DFT results

Q: What does r²SCAN+rVV10 give for one Xe atom in SiO2 in non-crystalline form (static geometry at the minimum-energy site of one simulation cell, centre 3.06 Å from the closest atom of the guest-free glass, closest contact Xe···O = 3.18 Å) (remark: a learned potential made the glass)?
A: The harmonic vibrational frequency of the guest's highest mode with the glass atoms frozen is 80 cm⁻¹, the rigid-host harmonic frequency ω of guest mode 2 (in descending order of frequency) is 60 cm⁻¹ and the 3rd largest harmonic wavenumber of the guest species with the host immobilized is 30 cm⁻¹.

Task: estimate the r²SCAN+rVV10 result for one HCl molecule in organosilicate glass (SiCOH) with CH2 as a quarter of its bridges (modelled as Si32C16O48H32) (at one cell's lowest site, centred 3.13 Å from the nearest atom of the undisturbed glass, closest contact H to O 1.82 Å, at rest) (remark: the glass is a bond-switching model).
Answer: harmonic vibrational frequency of the guest's highest mode with the glass atoms frozen 2560 cm⁻¹, rigid-host harmonic frequency ω of guest mode 2 (in descending order of frequency) 570 cm⁻¹, 3rd largest harmonic wavenumber of the guest species with the host immobilized 420 cm⁻¹, 4th highest harmonic normal-mode frequency of the gas species with the glass network fixed 100 cm⁻¹, 5th highest harmonic normal-mode frequency of the gas species with the glass network fixed 40 cm⁻¹ and 6th highest harmonic normal-mode frequency of the gas species with the glass network fixed 30 cm⁻¹